Within PBE+D3(BJ), ordered Hf0.8Zr0.2S0.4Se1.6 [P-3m1] (at p = 4.5 GPa) is found to have a lattice constant a of 3.614 Å, a lattice constant c of 28.59 Å, a density of 7.709 g/cm³, a mean distance to the nearest neighbour of 2.607 Å, a shortest distance from S to its first shell of neighbours of 2.516 Å and a longest distance from S to its first shell of neighbours of 2.516 Å. HfSiC2 [R3m] was studied in PET-OMat-S (machine-learned potential), where its formation energy equals 0.0 eV/atom.